First-principles data

| formula | space group | system | functional | remark | avg. in-plane stress (+ = tension) [GPa] |
|---|---|---|---|---|---|
| monoclinic CoPSe | P2$_1$/c | +2.4% biaxial strain in the (100) plane | PBEsol | - | 8.147 |
| Zn7Cu | Fmmm | -1.5% biaxial strain in the (010) plane | r2SCAN | - | -1.884 |
| orthorhombic ordered Ga$_{0.5}$Al$_{0.5}$Bi | Pmm2 | -1.5% biaxial strain in the (001) plane | BEEF-vdW | - | -0.822 |
| MnPt2Al | Cmmm | +2% biaxial strain in the (010) plane | PBEsol | not the ground state | 3.847 |
| tetragonal SnPbSeTe | P4/nmm | +1.5% biaxial strain in the (001) plane | r2SCAN+rVV10 | - | 1.876 |
| monoclinic MgZn$_2$ | C2/c | +0.5% biaxial strain in the (001) plane | PBEsol | doubtful | 0.400 |
| orthorhombic CuAlSSe | I2$_1$2$_1$2$_1$ | +3% biaxial strain in the (010) plane, other dimensions held | PBEsol | - | 4.613 |
| tetragonal Ba$_2$IrCuO$_6$ | I4/m | +3% biaxial strain in the (100) plane | PBEsol | - | 5.454 |
| Al2TiO5 | Pnnm | +2% biaxial strain in the (010) plane | PBEsol | - | 5.178 |
| In6N4PAs | P3m1 | -1% biaxial strain in the (0001) plane | PBEsol | - | -1.769 |
| orthorhombic Nb$_3$SnC | Cmcm | +1% biaxial strain in the (100) plane | r2SCAN | - | 1.968 |
| 27H-SiC | P3m1 | +1% biaxial strain in the (0001) plane, other dimensions held | r2SCAN | - | 6.051 |
| orthorhombic AgHgSI | Pmma | +1.6% biaxial strain in the (001) plane | SCAN | - | 0.436 |
| monoclinic NaSbS$_2$ | C2/m | +1.5% biaxial strain in the (001) plane | PBEsol | - | 1.478 |
| cubic BaTiO$_3$ | - | -2.4% biaxial strain in the (001) plane, other dimensions held | r2SCAN | - | -11.92 |
| orthorhombic HgPb$_3$Se$_2$Te$_2$ | Cmmm | +2.4% biaxial strain in the (010) plane, other dimensions held | PBEsol | - | 2.985 |
| Hg2CuTi-type Mn$_2$CoGe | - | -0.75% biaxial strain in the (001) plane | r2SCAN | doubtful: the run may have ended in a false, metastable or unconverged electronic or spin state | -0.018 |
| cubic Cu$_4$Al | P2$_1$3 | +3% biaxial strain in the (001) plane, other dimensions held | r2SCAN | - | 8.056 |
| monoclinic Au$_6$CuAl$_2$ | C2/m | +2.4% biaxial strain in the (001) plane | r2SCAN | doubtful | 2.026 |
| InGaZnO4 | R3m | +3% biaxial strain in the (11-20) plane, other dimensions held | r2SCAN | - | 10.52 |
| monoclinic BiO$_2$ | C2/c | -3% biaxial strain in the (100) plane | r2SCAN | - | -6.016 |
| orthorhombic ordered In$_{0.8}$Ga$_{0.2}$As$_{0.2}$Sb$_{0.8}$ | Imm2 | -0.8% biaxial strain in the (001) plane | r2SCAN | - | -0.568 |
| CoNiP | P4/nmm | -3% biaxial strain in the (100) plane | r2SCAN | - | -13.54 |
| cubic U$_3$ReO$_{12}$ | Im-3m | +1.5% biaxial strain in the (110) plane | r2SCAN | - | 3.316 |
| tetragonal Pd$_5$PbAs | P4/mmm | -1.6% biaxial strain in the (001) plane | r2SCAN | - | -3.405 |
| monoclinic ordered La$_2$PtPdAs$_{1.5}$P$_{0.5}$ | C2 | +2% biaxial strain in the (001) plane, other dimensions held | r2SCAN | - | 5.248 |
| 2H-barium nickelate | - | (0001) in-plane biaxial strain of +2% | r2SCAN | - | 4.064 |
| tetragonal WFe$_2$Ni | P4/mmm | -1.6% biaxial strain in the (001) plane | r2SCAN | - | -6.081 |
| orthorhombic Pt$_5$PdCo$_6$ | Immm | +1.6% biaxial strain in the (001) plane | PET-OMat-S (machine-learned potential) | - | 3.465 |
| tetragonal Sb$_2$InSn | P4/mmm | -3% biaxial strain in the (001) plane | PBEsol | - | -5.886 |
| D019 Fe$_3$Ga | - | -1.5% biaxial strain in the (0001) plane | PBEsol | - | -6.097 |
| tetragonal Ba$_2$MgS$_2$Br$_2$ | I4/mmm | +2.4% biaxial strain in the (001) plane | r2SCAN+D4 | - | 1.967 |